r2SCAN gives Zr₃RhPd₂Al₃ [P6̄2m, no. 189] a width of the energy range where the principal components of Re ε differ in sign of 0.00 eV and a mean ε2 over 800–2500 nm (interband only, no Drude term) of 31. r2SCAN predicts that L21 Rh₂MnGe has a bulk modulus B of 209 GPa. r2SCAN predicts that MgMn3Rh3P4 [P-6m2] has a Rh quadrupolar asymmetry parameter ηQ of 0.28. r2SCAN gives La₃Sn₅ [Cmcm, no. 63] an average Bader volume per La atom of 25.0 Å3 and an average Bader volume per Sn atom of 32.0 Å3. r2SCAN predicts that SrPdGe₂ [Cmcm, no. 63] has an average Bader volume per Sr atom of 18.9 Å3, an average Bader volume per Pd atom of 22.0 Å3 and an average Bader volume per Ge atom of 23.0 Å3. HSE06 predicts that EuF2 [Fm-3m] has a calculated band gap Eg of 2.45 eV. r2SCAN gives Na₂Ni₂TiS₄ [C2/m, no. 12] a magnetic moment on the nickel atom of 0.77 Bohr magnetons and a magnetic moment on the titanium atom of -0.26 Bohr magnetons. r2SCAN predicts that Y₈RhGa₂ [C2/m, no. 12] has a real part ε1 of the complex permittivity for 633 nm light of -1.6 and an imaginary dielectric function ε2(633 nm) of 18.